First-principles data

When the reaction N-H* + SiH4 → N-SiH3* + H2 (first ligand exchange) on NH2/NH-terminated β-Si3N4(0001) (6.0 NH2 nm⁻², 6.0 NH nm⁻²) (1.50 nm² surface cell) is calculated with r²SCAN+rVV10, the Bader charge of reacting N (TS) is -1.85 e and the Bader charge of reacting Si (TS) is 2.86 e.